Calculated properties

compound, space group, case, method, remark, result, experiment
BeCd2Zn5Te8 (beryllium cadmium zinc telluride), "R3m, no. 160", "neutral zinc monovacancy (V_Zn) (site 5 of 5), 48 atoms per supercell", DFT-PBEsol, -, calculated gap between filled and empty levels 0.000 eV, -
Ga3Al5N7P, P3m1, "Sn substituting for Al (site 1 of 5), 1 in 15", DFT-r2SCAN, "doubtful: the moment doesn't fit the electron count, so bands are partly filled on this k-mesh", calculated gap between filled and empty levels 0.000 eV, -
Y2Sc4InN7 (yttrium scandium indium nitride), "Imm2, no. 44", "neutral scandium monovacancy (V_Sc) (site 2 of 4), 28 atoms per supercell", DFT (LDA), doubtful, net spin moment of the cell 0.281 μB; largest spin moment on one atom 0.128 μB, -
Li3SbNi2O6, "C2/m, no. 12", "(010) slab, d_slab = 4.5 Å", DFT-HSE06, -, largest spin moment on one atom 1.664 μB, -
Ti2Si2MoC5, "R3m, no. 160", "substitutional antimony on the silicon site (Sb_Si) (site 2 of 2), 1-in-8 replacement", DFT-r2SCAN, -, lattice constant a 3.194 Å; lattice constant c 41.31 Å; mean distance from the doped site to its 4 nearest neighbours 2.095 Å; change in volume per atom 1.933 %, -
La2Zn4Ga3Sn, P-4m2, "neutral Zn vacancy (site 3 of 3), 30-atom cell", DFT-PBEsol, -, density of states within about 0.4 eV of the Fermi level 0.322 states/eV per atom, -
Bi2Sb4Se4Te5, "Cm, no. 8", -, PET-OMAD-S+D3(BJ) (machine-learned potential), -, formation energy -0.21 eV per atom, -
trigonal tellurium, -, "(0001) slab, d_slab = 11.9 Å", HSEsol, -, electron affinity 5.06 eV, Te (P3121): electron affinity 4.6 eV
dizirconium silicide, "I4/mcm, no. 140", "substitutional bismuth on the silicon site (Bi_Si), 1-in-8 replacement", DFT-PBEsol, -, substitution energy 1.81 eV, -
Ba4SnGeP4, "P21, no. 4", -, DFT-r2SCAN, -, mean electron effective mass 0.59 electron masses, -
CuCr5Se8, I-4m2, "Zn substituting for Cr (4-fold site), 1 in 10", DFT-r2SCAN, -, substitution energy -0.41 eV, -
TaW4S9Te, "R3m, no. 160", "neutral tungsten monovacancy (V_W) (site 2 of 4), 45 atoms per supercell", r2SCAN+rVV10, -, mean outward shift of the defect site's first shell of neighbours 0.040 Å; largest shift of a host atom 0.364 Å, -
intermetallic SrCu4Ga4, "I4/m, no. 87", "(100) slab, d_slab = 8.3 Å", BEEF-vdW, doubtful, density of states within about 0.2 eV of the Fermi level 0.265 states/eV per atom, -
CaMgF4 (calcium magnesium fluoride), "C2/c, no. 15", "neutral magnesium monovacancy (V_Mg), 24 atoms per supercell", r2SCAN+D3(BJ), -, calculated widest gap near the Fermi level 6.317 eV; calculated gap between filled and empty levels 0.000 eV, -
magnesium thioaluminate, "I-42m, no. 121", -, DFT-PBEsol, -, mean electron effective mass 0.43 electron masses, -
NbGe2, P3212, "Au substituting for Ge, 1 in 18", r2SCAN+SOC, -, density of states within about 0.4 eV of the Fermi level 0.323 states/eV per atom, -
Rh4SiP, R-3m, "Se substituting for P, 1 in 4", OFR2, doubtful: it includes the strain energy of another functional's geometry, substitution energy 1.73 eV, -
Ti3Cu2O, P4132, "(001) surface, 6.6 Å film", DFT-r2SCAN, -, calculated band gap 0.00 eV, -
Cs3KLi2Sb2 (cesium potassium lithium antimonide), "Pm, no. 6", -, DFT-r2SCAN, doubtful, hole mass (harmonic mean over directions) 3.213 m_e, -
La2Y4Sn3O2 (lanthanum yttrium tin oxide), "I4/mmm, no. 139", "neutral yttrium-on-tin antisite defect (Y_Sn) (9-fold site), 33 atoms per supercell", DFT-PBEsol, -, density of states within about 0.4 eV of the Fermi level 0.576 states/eV per atom, -
Sr2Ni3, -, "(100) film, about 8 Å thick, with Eu for the outermost Sr", HISS, -, calculated band gap 0.00 eV, -
TiRuO3 (titanium ruthenium oxide), "P21/m, no. 11", -, HSE12, -, calculated widest gap near the Fermi level 2.429 eV; calculated gap between filled and empty levels 2.429 eV, -
intermetallic TaRuFeAl, "F-43m, no. 216", "neutral iron monovacancy (V_Fe), 32 atoms per supercell", PBEsol+DMFT, -, largest lasting moment of a d shell in the paramagnet 0.193 μB; largest instantaneous moment of a d shell 1.685 μB, -
delafossite AgAlO2, R-3m, "Ga substituting for Al, 1 in 7", SevenNet-0 (machine-learned potential), -, substitution energy 2.91 eV, -